First-principles data

With rev-vdW-DF2//r2SCAN+rVV10, we obtain for the reaction O-H* + GeCl4 → O-GeCl3* + HCl on model SiOCH: methylated a-SiO$_2$, 2.8 Si-CH$_3$ nm⁻², 1.4 OH nm⁻² (1.45 nm² cell) (remark: not checked against measurements; one patch of a glass that a learned potential made; the slab may have a lower form) a reaction energy (from the separated reactants to the adsorbed products) of -0.18 eV, a reaction energy (from the separated reactants to the separated products) of 0.09 eV and a desorption energy of the gaseous product of 0.26 eV.
With RPBE, we obtain for the hafnium cobalt silicide HfCo$_2$Si$_2$ in I4/mmm, no. 139 (remark: not checked against measurements) a product ρλ of resistivity and mean free path (constant mean free path, along a) of 16.9 ×10⁻¹⁶ Ω m², a product ρλ of resistivity and mean free path (constant mean free path, along c) of 8.43 ×10⁻¹⁶ Ω m² and a product ρλ of resistivity and mean free path (constant mean free path, averaged over directions) of 12.7 ×10⁻¹⁶ Ω m².
Calculations on an antiparallel bilayer of MoSi2N4 in AbBcBbA CbBaBbC stacking (sites lettered from the bottom, anions in capitals) with rev-vdW-DF2 (remark: not checked against measurements) yield a computed band gap of 1.7 eV.
Calculations on N substituting for Cu in an off-center position in CuAl intermetallic in C2/m, no. 12 (the 4i Cu site whose nearest neighbor is Al at 2.38 Å, cell with β = 125°) with r2SCAN meta-GGA yield a relaxation volume (240-site supercell) of -0.2 Å³, a distance from the defect atom to the nearest Al atom of 1.86 Å, a displacement of the N defect atom from the center of its site of 1.30 Å and a Bader charge of the N defect atom of -2.49 e.